Computed values

With hybrid DFT (HSE06), we obtain for the (11-20) face of wurtzite HgTe (4.6 Å thick) a calculated band gap of 2.3 eV. When bulk HgTe (F-43m) is measured, the band gap is 0.0 eV (300 K). With DFT-PBEsol, we obtain for the (10-10) face of Ta2WN3 (P-62m) (17.9 Å thick) an average nearest-neighbor distance of 2.029 Å, a slab thickness between the outermost nuclei of 16.84 Å and a closest atom–atom distance of 1.937 Å. With DFT-PBE, we obtain for CaCr2S4 (Fd-3m) a magnetic moment of 0.9 μ_B/atom. Calculations on diamond cubic Si (Fd-3m) with WC yield a longitudinal sound velocity v_l (polycrystalline) of 8.695 km/s, a v_t (polycrystal) of 5.130 km/s and an elastic Debye temperature θ_D of 622.5 K. As measured, Si (Fd-3m) has a longitudinal speed of sound of 8.99 km/s (single crystal), a transverse speed of sound of 5845 m/s (diamond, 298 K) and a Debye temperature of 658 K (diamond). Calculations on a two-dimensional crystal of SnSSe (P63mc) (2-layer) with HSE06@PBE (remark: doubtful) yield an ionization energy of 6.8 eV. Calculations on the (110) surface of BN (F-43m) (16.7 Å film) with DFT (r2SCAN) yield an ionization energy of 7.0 eV. Calculations on NaAlSi (P4/nmm) with DFT (r2SCAN) (remark: doubtful: it includes the strain energy of another functional's geometry) yield a ΔH_f of -0.2 eV atom⁻¹. Calculations on the (001) surface of Co2P (Pnma) (13.1 Å film) with DFT-PBE (remark: doubtful: it includes the strain energy of another functional's geometry) yield a surface energy σ of 1.9 J/m^2. Calculations on the (111) face of L12 Pt3Al (6.7 Å thick) with RPBE yield a calculated band gap of 0.0 eV. With SevenNet-l3i5+D3(BJ) (machine-learned potential), we obtain for a neutral In-on-Te antisite (next to 3 Ga) in In3GaTe2Se2 (P3m1) (pure-element reservoirs, 32-atom supercell) a formation energy of 1.5 eV. Calculations on Sn5GeSi2 (Cm) with SevenNet-l3i5 (machine-learned potential) yield a longitudinal sound velocity v_l (polycrystalline) of 3.805 km/s, a v_t (polycrystal) of 1.903 km/s and an elastic Debye temperature θ_D of 204.8 K. Calculations on Nb substituting for W in WMoSe2Te2 (P3m1) (1 in 4) with rev-vdW-DF2 yield a calculated widest DOS gap near the Fermi level E_F of 0.269 eV and a calculated HOMO-LUMO gap of 0.000 eV.